Calculated properties

| formula | case | theory | remark | minimum adsorbate–substrate bond length d(S–W) [Å] | largest S(adsorbate)–W(surface) bond distance [Å] | perpendicular height above the outermost heavy atom of the adsorbate-free substrate [Å] |
|---|---|---|---|---|---|---|
| bare W(110) | S atom (bonded to 4 W of the surface) of reacted SF4 (split into S (on W) and 4 × F (on W)), coverage 0.88 per nm² | r2SCAN+rVV10 | other products may be lower | 2.39 | 2.90 | 1.7 |